When RuCp2 adsorbed on bare NiSi(010), in the setting Pnma, whose b is the shortest axis (coverage 0.89 per nm², intact) is calculated with r2SCAN+rVV10 (remark: the thin slab distorts; the surface is metastable, as it has a lower form; at best metastable, as a reacted form is lower in r2SCAN+rVV10), the q_ads (Bader, net) is 0.05 e and the change in surface work function due to the adsorbate is -0.96 eV.

When an In atom (bonded to 5 O at 2.05 to 2.23 Å) in amorphous mixed oxide of indium, gallium and zinc in the atomic proportions 2:1:1 (melt-quench model no. 1, without defects) is calculated with r2SCAN with semicore states (remark: such values missed their lab check, which had only other elements; a learned potential made the glass), the ¹¹⁵In quadrupolar coupling constant C_Q is -270 MHz.

We ran HISS on the point defect Re_{Si} in 4H-SiC (k configuration on the Si sublattice, M(q = +2) = 1 μ_B, M(q = +1) = 2 μ_B) (remark: such values missed their lab check) and found that its lattice relaxation energy in charge state +2, starting from the relaxed structure of charge state +1 is 0.37 eV, its HR factor, q = +2, starting at the q = +1 geometry is 4.2, its effective vibrational energy ħΩ of the charge +2 state along the +2/+1 configuration coordinate is 81 meV, its lattice relaxation energy in charge state +1, starting from the relaxed structure of charge state +2 is 0.38 eV, its HR factor, q = +1, starting at the q = +2 geometry is 4.3 and its effective vibrational energy ħΩ of the charge +1 state along the +2/+1 configuration coordinate is 81 meV.

We ran r2SCAN meta-GGA on the point defect Clᵢ in Al₃Y (space group #194) and found that its relaxation volume in a 288-site supercell is 23.8 Å^3 and its distance from the point-defect atom to the closest aluminum atom is 2.29 Å.

When wurtzite AlN alloyed with Y at 33.3% of the cation sites (stress-free, Al₃₂Y₁₆N₄₈ SQS supercell, one configuration) is calculated with DFT-LDA (remark: the same calculation in r2SCAN+rVV10 missed its lab check), the electromechanical coupling coefficient k_t² is 16.3 %.

When the reaction NH3* + Cl* → NH2* + HCl* on Mo/N-terminated β-Mo2N(001) is calculated with r2SCAN+rVV10//rev-vdW-DF2 (remark: the same calculation in rev-vdW-DF2 missed its lab check; the program warned about an electronic state; the top lies below the separated reactants or products), the reaction barrier referenced to the separately adsorbed reactants is 1.78 eV.

We ran r2SCAN+rVV10 on one Cu atom on free-standing pristine monolayer GaSe (where it lands, in a periodic sheet of 64 atoms) and found that its highest occupied eigenvalue aligned to the electrostatic vacuum potential on the atom's side is -4.15 eV and its absolute LUMO level on the vacuum scale, atom side is -3.81 eV.

When an N atom (bonded to 2 C and Hf) of intact adsorbed Hf(NMe2)4 on clean Rh(111) surface (coverage = 1.01/nm2) is calculated with r2SCAN ΔSCF on r2SCAN+rVV10 geometries (remark: its lab check passed, but had no case like this; the hole is probably overscreened in this small cell; a charge-transfer final state, so the main line may lie higher), the N 1s BE (vs. E_F, one-point calibration to experiment) is 397.96 eV.

When nitrogen adatom on the (110) face of RhAl with both aluminum and rhodium in the terminating layer is calculated with optB88-vdW//rev-vdW-DF2 (remark: the same calculation in rev-vdW-DF2 missed its lab check), the ΔE_form (ref. NH₃(g) and H₂(g)) is 0.75 eV.

We ran ωB97M-V/C-PCM//B3LYP-D4 on Si nitride Si-N bond cleavage by HF₂⁻ (Si(NHSiH₃)(OH)₂-NHSiH₃ cluster, aqueous phase) (3 additional explicit water molecules, 1 M etchant, associative mechanism) (remark: this method missed its lab check; ωB97M-V's Si-N barriers are far below those from measured etch rates) and found that its overall free-energy barrier ΔG‡ (25 °C, largest climb from the reactants or any earlier minimum) is 62.8 kJ/mol and its per-bond log10 TST rate (rate in s⁻¹) for 1 M etchant at T = 25 °C is 1.8.

When a freestanding (0001)-oriented α-Al₂O₃ (corundum structure, R3̄c) film 8 cation layers thick (orientation given for a 4.8 × 4.8 × 13.0 Å bulk cell, excess oxygen bound as peroxide, 1 O per 20 Å² cell on each surface) is calculated with r2SCAN+rVV10 (remark: not checked against measurements), the ⟨q_Bader⟩ of cations in cation layer 1 (surface layer = 1, average of both faces) is 2.49 e, the ⟨q_Bader⟩ of cations in cation layer 2 (surface layer = 1, average of both faces) is 2.52 e, the ⟨q_Bader⟩ of cations in cation layer 3 (surface layer = 1, average of both faces) is 2.52 e and the ⟨q_Bader⟩ of cations in cation layer 4 (surface layer = 1, average of both faces) is 2.52 e.

When the gas-phase reaction Mg(NEt2)2 + NH3 → Mg(NH2)(NEt2) + HNEt2 is calculated with PBE0-D3(BJ) (remark: not checked against measurements; the saddle lies below the separated products; the reactants first form a complex; the barrier from the reactants' complex may be much higher), the enthalpy of activation, ΔH‡, at T = 298 K for a single step, with separated reactants as the zero of enthalpy is -56.6 kJ/mol and the entropy of the transition state relative to the separated reactants at 298 K and 1 bar, single step is -163 J/(mol K).

When Pd₅HgP (space group #123) (crystal structure from r2SCAN) is calculated with r2SCAN + Boltzmann transport with a constant mean free path (remark: this method missed its lab check; the mean Hall coefficient's sign depends on the scattering that is assumed), the ordinary Hall coefficient R_0 at 295 K in a weak field parallel to a (negative for electron-like carriers) is 1.59 ×10⁻¹⁰ m³/C, the ordinary Hall coefficient R_0 in the low-field limit (T = 295 K, H ∥ c, negative for electrons) is 1.10 ×10⁻¹⁰ m³/C and the ordinary Hall effect (OHE) coefficient averaged over orientations at 295 K (weak field, negative for electrons) is 1.43 ×10⁻¹⁰ m³/C.

When In on Hf's site next to interstitial H in monoclinic HfO2 (space group P21/c) (charge 0, atom: In with 7 O at 2.09 to 2.38 Å, part of the defect) is calculated with r2SCAN meta-GGA, the net Bader charge on In in the ground state is 2.01 e.

When the reaction La(NMe2)2* + F* → La vacancy + LaF(NMe2)2(g) at a top La atom (originally bonded to 9 F) on LaF₃(0001) slab (lateral cell area of 1.33 nm²) is calculated with r2SCAN+rVV10 (remark: not checked against measurements; a state may be metastable), the desorption energy (E_des) of the etch product is 5.78 eV.

When the elementary step HCN* → CN* + H* over the silicon-terminated (021) facet of C49-phase TiSi₂ (axis convention a < c < b) is calculated with optB88-vdW//rev-vdW-DF2 (remark: the same calculation in rev-vdW-DF2 missed its lab check), the activation energy from the adsorbed reactant is 1.09 eV and the TS energy vs. gas-phase reactant is -0.82 eV.